Computed values

Q: What does PBEsol give for substitutional sodium (Na_C) in cubic C (carbon) in Fd-3m (charge +1, 2 unpaired electrons) (remark: its small supercell probably lowers the symmetry; rough, as its spin state depends on the k-points; sensitive to a small gap between the defect's levels)?
A: The spring constant for stretching between sodium and the closest carbon atom is 17.2 eV/Å² and the Na–C stretching force constant for the 2nd to 4th nearest C atoms is 16.0 eV/Å².